compound & system & theory & shortest interfacial Co–Si bond, adsorbate Co to surface Si [angstrom] & nearest-neighbor distance from adsorbate Co to surface Co [angstrom] & shortest interfacial C–Co bond, adsorbate C to surface Co [angstrom] & shortest interfacial O–Si bond, adsorbate O to surface Si [angstrom] & shortest interfacial C–Si bond, adsorbate C to surface Si [angstrom] & longest C–C bond in the adsorbed species [angstrom] \\
\hline
Co(acac)2 adsorbed on Co/Si-terminated CoSi2(110) & acac: acetylacetonate & rev-vdW-DF2 & 2.31 & 2.73 & 2.15 & 1.79 & 1.94 & 1.52 \\